First-principles data

formula & symmetry & system & functional & remark & result \\
\hline
Ho$_{3}$Ag$_{3}$Ga$_{8}$ & Immm, orthorhombic & - & DFT (r2SCAN) & - & unscreened intraband plasma energy 3.06 eV; lowest principal unscreened plasma frequency 2.39 eV; lowest-energy plasmon 13.82 eV; total solar absorptance of an opaque surface 40 %; visible light transmission (VLT) through a 10 nm film 14 %; width of the hyperbolic frequency range 0.00 eV \\
LiTlCdSe$_{3}$ & Cm, monoclinic & - & r2SCAN+rVV10 & - & electron effective mass at 9° from the normal to the bc plane 0.17 m_e; electron mass transverse to that direction 0.15 m_e \\
Ca2ZnFeSi4O12 & C2 & - & r2SCAN+U & - & average Bader volume per Ca atom 11.7 Å³; average Bader volume per Zn atom 8.6 Å³; average Bader volume per Fe atom 9.2 Å³; average Bader volume per Si atom 2.8 Å³; average Bader volume per O atom 14.3 Å³ \\
Zr3Fe3CuGe2 & P-62m & - & DFT (r2SCAN) & - & 4s orbital population per Ge atom (occupied states) 1.4; centre of gravity of the occupied Ge 4s states with respect to the Fermi energy -9.25 eV; 4p orbital population per Ge atom (occupied states) 3.3; centre of gravity of the occupied Ge 4p states with respect to the Fermi energy -3.08 eV \\
K$_{2}$HgUCl$_{6}$ & R3, rhombohedral & - & hybrid DFT (HSE06) & - & calculated energy band gap 2.94 eV \\
HfMn$_{6}$Ga$_{6}$ & Imm2, orthorhombic & - & DFT (r2SCAN) & - & 5d orbital population per Hf atom (occupied states) 3.1; centre of gravity of the occupied Hf 5d states with respect to the Fermi energy -2.50 eV; 3d orbital population per Mn atom (occupied states) 5.7; centre of gravity of the occupied Mn 3d states with respect to the Fermi energy -2.78 eV; 4s orbital population per Ga atom (occupied states) 1.2; centre of gravity of the occupied Ga 4s states with respect to the Fermi energy -6.68 eV \\
U$_{3}$ZrSb$_{5}$ & P6$_{3}$/mcm, hexagonal & - & r2SCAN+rVV10 & - & centre of gravity of the occupied Sb 5s states with respect to the Fermi energy -9.62 eV; 5p orbital population per Sb atom (occupied states) 3.3; centre of gravity of the occupied Sb 5p states with respect to the Fermi energy -2.96 eV \\
C$_{18}$H$_{15}$NO$_{3}$ & P$\bar{1}$, triclinic & - & r2SCAN+rVV10 & - & m$_{e}$* (13° from [1$\bar{1}$1]) 1.4 m_e; m$_{e}$* (9° from [1$\bar{1}$$\bar{1}$]) 4.7 m_e; m$_{e}$* (25° from [11$\bar{1}$]) 11 m_e \\
Na$_{2}$Pd$_{2}$NpS$_{4}$ & C2/m, monoclinic & - & DFT (r2SCAN) & - & d$_{NN}$(Pd–S) 2.35 Å; d$_{NN}$(Np–S) 2.68 Å; d$_{NN}$(Na–S) 3.00 Å \\
hexagonal HfRuP & - & - & DFT (r2SCAN) & - & average Bader volume per Hf atom 12.5 Å³; average Bader volume per Ru atom 16.2 Å³; average Bader volume per P atom 16.0 Å³ \\
Au$_{6}$Zn$_{8}$Ga & R$\bar{3}$, rhombohedral & - & DFT (r2SCAN) & - & incompressibility 110 GPa \\
MnCr$_{2}$Se$_{4}$ & C2/m, monoclinic & - & DFT (r2SCAN) & - & band-gap shift per unit pressure -8.7 meV/GPa; calculated dE_g/d ln V 0.53 eV; calculated a$_{V}$ (lowest direct gap) 0.54 eV; logarithmic volume derivative of the magnetic moment 0.36; bulk modulus 61.1 GPa \\
Bi2InRhO6 & P21/c & - & DFT (r2SCAN) & - & 5p orbital population per In atom (occupied states) 0.7; indium 5p band centre (filled states only, valence band top at zero) -5.06 eV; 4d orbital population per Rh atom (occupied states) 7.3; rhodium 4d band centre (filled states only, valence band top at zero) -2.22 eV; 2p orbital population per O atom (occupied states) 4.9; oxygen 2p band centre (filled states only, valence band top at zero) -3.77 eV \\
MoFePt2 & I4/mmm & - & DFT (r2SCAN) & - & Bader partial charge averaged over Mo sites 0.96 e; Bader partial charge averaged over Fe sites 0.61 e; Bader partial charge averaged over Pt sites -0.78 e \\
PbBe2(BO3)2 & P-1 & - & r2SCAN with spin–orbit coupling & - & r2SCAN band gap with spin-orbit coupling 3.61 eV \\
ZrVIr & Amm2, orthorhombic & - & DFT (r2SCAN) & - & real part of the dielectric function at 633 nm 0.32; imaginary dielectric function ε$_{2}$(633 nm) 29 \\
GdWO4I & C2/m & - & DFT (r2SCAN) & - & effective valence band density of states (300 K) 2.3e+20 per cm³; spacing between the uppermost valence band and the next one of like spin 0.99 eV; absolute VBM↑–VBM↓ separation 0.02 eV \\
Cs$_{2}$PtPa$_{3}$O$_{12}$ & R$\bar{3}$m, rhombohedral & - & r2SCAN shifted to the HSE06 gap & - & ordinary refractive index at 589 nm 1.68; real part of the refractive index for E ∥ c at 589 nm 1.51 \\
La$_{2}$Pd$_{6}$Sb$_{3}$ & P$\bar{6}$2m, hexagonal & Mössbauer hyperfine parameters of 121Sb & DFT (r2SCAN) & - & δ(Sb) relative to InSb 1.82 mm/s; quadrupole coupling eQV_zz at the Sb site 1.31 mm/s; electric field gradient (EFG) V$_{zz}$ at antimony nuclei -2.99 ×10²¹ V/m²; asymmetry parameter of the electric field gradient at Sb 0.94 \\
K2Cd2OSe2 & C2/m & - & r2SCAN+rVV10 & - & m$_{e}$* 0.24 m_e \\
Ac$_{3}$PtO$_{6}$ & P2/m, monoclinic & - & DFT (r2SCAN) & - & E$_{hull}$ 0.0 meV per atom; crystal binding energy relative to isolated atoms 6.24 eV atom⁻¹; crystal density 9.58 g/cm3; formation energy E$_{f}$ calculated with spin–orbit coupling (SOC) -2.914 eV atom⁻¹ \\
Ti$_{4}$As$_{3}$ & I$\bar{4}$3d, cubic & - & DFT (r2SCAN) & - & average Bader volume per Ti atom 11.0 Å³; average Bader volume per As atom 22.9 Å³ \\
Y$_{4}$Pt & I4/m, tetragonal & - & DFT (r2SCAN) & metallic, and in good metals electrons carry most of the heat & B/G ratio 2.36; longitudinal sound velocity 3.62 km s⁻¹; transverse speed of sound 1.88 km s⁻¹; mean sound speed 2.11 km s⁻¹; T$_{D}$ 205 K; lower limit of lattice thermal conductivity 0.44 W/mK \\
Rh2AuAl3 & P4/mmm & - & DFT (r2SCAN) & metallic, and in good metals electrons carry most of the heat & B/G ratio 2.48; longitudinal sound velocity 5.46 km s⁻¹; transverse speed of sound 2.80 km s⁻¹; mean sound speed 3.13 km s⁻¹; T$_{D}$ 386 K; lower limit of lattice thermal conductivity 1.1 W/mK \\